Within MPB, on r²SCAN+rVV10 with the gap of HSE06, N2NaTa [Fd-3m] is found to have a shortest wavelength with anomalous dispersion in a waveguide of 1533 nm.
Sr5ZrTi4O15 [R-3m] was studied in MPB, on r²SCAN with the gap of HSE06, where its shortest wavelength with anomalous dispersion in a waveguide equals 680 nm.